[r2SCAN meta-GGA] tetragonal Ni12P5: density ρ = 7.79 g cm⁻³, formation energy with respect to competing phases = -2 meV atom⁻¹, E_coh = 4.77 eV atom⁻¹, Fermi-level density of states = 0.55 per eV per atom; vs measured: density 7.64 g/cm³ (X-ray)
[r2SCAN meta-GGA] ScLiSe2 (P3m1): density ρ = 3.88 g cm⁻³, formation energy with respect to competing phases = 30 meV atom⁻¹, E_coh = 4.47 eV atom⁻¹
[r²SCAN+rVV10] MnKSb (P4/nmm): density ρ = 4.13 g cm⁻³, formation energy with respect to competing phases = -165 meV atom⁻¹, E_coh = 2.94 eV atom⁻¹
[r²SCAN+rVV10] WI4F2 (I4/m): density ρ = 5.84 g cm⁻³, E_coh = 3.30 eV atom⁻¹, Fermi-level density of states = 0.07 per eV per atom
[r²SCAN+rVV10] Ti3O5 (Immm): density ρ = 4.37 g cm⁻³, E_coh = 6.83 eV atom⁻¹, Fermi-level density of states = 0.165 per eV per atom; vs measured: Ti3O5 (monoclinic, C2/m): cohesive energy 6.5978 eV per atom (0 K); Ti3O5 (β): density 4.29 g/cm³
[r2SCAN meta-GGA] GaInSr (Pnma): density ρ = 5.65 g cm⁻³, formation energy with respect to competing phases = 53 meV atom⁻¹, E_coh = 2.90 eV atom⁻¹, Fermi-level density of states = 0.21 per eV per atom
[r2SCAN meta-GGA] BaK4Si3O9 (Ama2): density ρ = 3.20 g cm⁻³, formation energy with respect to competing phases = -5 meV atom⁻¹, E_coh = 5.40 eV atom⁻¹
[r²SCAN+rVV10] BiTlTe2 (I41/amd): density ρ = 8.26 g cm⁻³, formation energy with respect to competing phases = 73 meV atom⁻¹, E_coh = 2.75 eV atom⁻¹, Fermi-level density of states = 0.19 per eV per atom; vs measured: BiTlTe2 (R-3m): density 8.06 g/cm³
[DFT (PBE)] HfSe (P63/mmc): density ρ = 11.00 g cm⁻³, formation energy with respect to competing phases = 97 meV atom⁻¹, E_coh = 5.58 eV atom⁻¹, Fermi-level density of states = 0.30 per eV per atom
[r2SCAN meta-GGA] NbYRa2O6 (Fm-3m): density ρ = 7.78 g cm⁻³, formation energy with respect to competing phases = -77 meV atom⁻¹, E_coh = 6.38 eV atom⁻¹
[r²SCAN+rVV10] VTl2CsO4 (I-42m): density ρ = 6.72 g cm⁻³, E_coh = 4.62 eV atom⁻¹
[r²SCAN+U] CoKO2 (R-3m): density ρ = 4.90 g cm⁻³, formation energy with respect to competing phases = 76 meV atom⁻¹; vs measured: CoKO2 (tetragonal, P4/nmm): density 3.65 g/cm³ (powder, directly measured, not X-ray density)
[r2SCAN meta-GGA] HgPb2AgO6 (Cmmm): density ρ = 9.36 g cm⁻³, E_coh = 3.27 eV atom⁻¹, Fermi-level density of states = 0.17 per eV per atom
[r2SCAN meta-GGA] CaY3Si4C2 (P2/m): density ρ = 3.84 g cm⁻³, formation energy with respect to competing phases = 88 meV atom⁻¹, E_coh = 5.42 eV atom⁻¹, Fermi-level density of states = 0.36 per eV per atom
[r2SCAN meta-GGA] Hf2SiAs3 (P-4m2): density ρ = 9.33 g cm⁻³, formation energy with respect to competing phases = 11 meV atom⁻¹, E_coh = 5.13 eV atom⁻¹, Fermi-level density of states = 0.27 per eV per atom
[r2SCAN meta-GGA] AcTlSe2 (P63/mmc): density ρ = 7.05 g cm⁻³, formation energy with respect to competing phases = 12 meV atom⁻¹, E_coh = 4.32 eV atom⁻¹
[r2SCAN meta-GGA] Ir3Li6Sb (P-31m): density ρ = 7.71 g cm⁻³, formation energy with respect to competing phases = 225 meV atom⁻¹, E_coh = 3.58 eV atom⁻¹, Fermi-level density of states = 0.56 per eV per atom
[r2SCAN meta-GGA] CaCu5-type Cu5Sr (P6/mmm): density ρ = 7.16 g cm⁻³, formation energy with respect to competing phases = 0 meV atom⁻¹, E_coh = 3.59 eV atom⁻¹, Fermi-level density of states = 0.47 per eV per atom
[r²SCAN+rVV10] Pb3I2Cl4 (R-3m): density ρ = 5.64 g cm⁻³, formation energy with respect to competing phases = 41 meV atom⁻¹, E_coh = 3.12 eV atom⁻¹
[r2SCAN meta-GGA] Cs2PtHgCd (Immm): density ρ = 7.49 g cm⁻³, E_coh = 1.95 eV atom⁻¹, Fermi-level density of states = 0.389 per eV per atom
[r²SCAN+U] Li3CoF5 (P21): density ρ = 3.48 g cm⁻³, formation energy with respect to competing phases = 36 meV atom⁻¹
[r2SCAN meta-GGA] AgLiBr2 (Pmn21): density ρ = 4.14 g cm⁻³, formation energy with respect to competing phases = 16 meV atom⁻¹, E_coh = 2.86 eV atom⁻¹
[DFT (PBEsol)] Ru3YB2 (P6/mmm): density ρ = 8.91 g cm⁻³, Fermi-level density of states = 0.58 per eV per atom
[DFT (PBE)] Sn3IrPO4 (R3): density ρ = 7.45 g cm⁻³, formation energy with respect to competing phases = -20 meV atom⁻¹, E_coh = 5.07 eV atom⁻¹